{"formula": "oxyapatite Sr₁₀O(PO₄)₆", "xc": "HSE06", "net magnetic moment [μB/atom]": 0.00}